Calculated properties

formula	space group	method	result
hexagonal MnRh₆SiAs₃	P6̄m2, #187	DFT-r2SCAN	states at the Fermi level per eV per atom of its element (Mn 3d) 0.18; states at the Fermi level per eV per atom of its element (Rh 4d) 0.52; states at the Fermi level per eV per atom of its element (Si 3p) 0.12; states at the Fermi level per eV per atom of its element (As 4s) 0.041; states at the Fermi level per eV per atom of its element (As 4p) 0.23
trigonal YPdPtAl	P3̄m1, #164	DFT-r2SCAN	states at the Fermi level per eV per atom of its element (Y 4d) 0.67; states at the Fermi level per eV per atom of its element (Pd 4d) 0.14; states at the Fermi level per eV per atom of its element (Pt 5d) 0.15; states at the Fermi level per eV per atom of its element (Al 3p) 0.66
tetragonal Zr₁₀MnSb₅	I422, #97	DFT-r2SCAN	states at the Fermi level per eV per atom of its element (Zr 4d) 0.86; states at the Fermi level per eV per atom of its element (Mn 3d) 0.72; states at the Fermi level per eV per atom of its element (Sb 5s) 0.013; states at the Fermi level per eV per atom of its element (Sb 5p) 0.11
Ca2MgRh4Ge3	P-4m2	DFT-r2SCAN	states at the Fermi level per eV per atom of its element (Ca 3d) 0.25; states at the Fermi level per eV per atom of its element (Rh 4d) 0.36; states at the Fermi level per eV per atom of its element (Ge 4s) 0.052; states at the Fermi level per eV per atom of its element (Ge 4p) 0.35
cubic UPb₃	Pm3̄m, #221	DFT-r2SCAN	states at the Fermi level per eV per atom of its element (U 6d) 0.45; states at the Fermi level per eV per atom of its element (U 5f) 0.70; states at the Fermi level per eV per atom of its element (Pb 6s) 0.063; states at the Fermi level per eV per atom of its element (Pb 6p) 0.35
orthorhombic ScZrPtGa	Amm2, #38	DFT-r2SCAN	states at the Fermi level per eV per atom of its element (Sc 3d) 0.69; states at the Fermi level per eV per atom of its element (Zr 4d) 1.03; states at the Fermi level per eV per atom of its element (Pt 5d) 0.18; states at the Fermi level per eV per atom of its element (Ga 4s) 0.010; states at the Fermi level per eV per atom of its element (Ga 4p) 0.42
orthorhombic Na₂SnBr₅	Cmcm, #63	r2SCAN+rVV10	states at the Fermi level per eV per atom of its element (Sn 5s) 0.55; states at the Fermi level per eV per atom of its element (Sn 5p) 0.098; states at the Fermi level per eV per atom of its element (Br 4p) 0.23
monoclinic Pd₄Au₃Sn₂	C2/m, #12	DFT-r2SCAN	states at the Fermi level per eV per atom of its element (Pd 4d) 0.22; states at the Fermi level per eV per atom of its element (Au 5d) 0.092; states at the Fermi level per eV per atom of its element (Sn 5s) 0.099; states at the Fermi level per eV per atom of its element (Sn 5p) 0.37
NiPd2Pt2	R-3m	DFT-r2SCAN	states at the Fermi level per eV per atom of its element (Ni 3d) 0.33; states at the Fermi level per eV per atom of its element (Pd 4d) 1.15; states at the Fermi level per eV per atom of its element (Pt 5d) 0.63
TaW3B4	Pmm2	DFT-r2SCAN	states at the Fermi level per eV per atom of its element (Ta 5d) 0.48; states at the Fermi level per eV per atom of its element (W 5d) 0.53; states at the Fermi level per eV per atom of its element (B 2p) 0.081
trigonal Hf₃IrZn₂	P3̄m1, #164	DFT-r2SCAN	states at the Fermi level per eV per atom of its element (Hf 5d) 0.76; states at the Fermi level per eV per atom of its element (Ir 5d) 0.78; states at the Fermi level per eV per atom of its element (Zn 3d) 0.010
cubic PaBe₁₃	Fm3̄c, #226	DFT-r2SCAN	states at the Fermi level per eV per atom of its element (Pa 6d) 0.40; states at the Fermi level per eV per atom of its element (Pa 5f) 2.12
tetragonal Sr₂LaInO	P4/mmm, #123	r2SCAN+rVV10	states at the Fermi level per eV per atom of its element (Sr 4d) 0.16; states at the Fermi level per eV per atom of its element (La 5d) 0.29; states at the Fermi level per eV per atom of its element (La 4f) 0.020; states at the Fermi level per eV per atom of its element (In 5s) 0.001; states at the Fermi level per eV per atom of its element (In 5p) 0.093; states at the Fermi level per eV per atom of its element (O 2p) 0.002
tetragonal Fe₂CoRh	P4/mmm, #123	DFT-r2SCAN	states at the Fermi level per eV per atom of its element (Fe 3d) 0.87; states at the Fermi level per eV per atom of its element (Co 3d) 0.16; states at the Fermi level per eV per atom of its element (Rh 4d) 0.33
tetragonal LaPtGe	I4₁md, #109	DFT-r2SCAN	states at the Fermi level per eV per atom of its element (La 5d) 0.56; states at the Fermi level per eV per atom of its element (La 4f) 0.093; states at the Fermi level per eV per atom of its element (Pt 5d) 0.29; states at the Fermi level per eV per atom of its element (Ge 4s) 0.016; states at the Fermi level per eV per atom of its element (Ge 4p) 0.63
Rh5CuIn4	P4/mmm	DFT-r2SCAN	states at the Fermi level per eV per atom of its element (Rh 4d) 0.59; states at the Fermi level per eV per atom of its element (Cu 3d) 0.30; states at the Fermi level per eV per atom of its element (In 5s) 0.011; states at the Fermi level per eV per atom of its element (In 5p) 0.11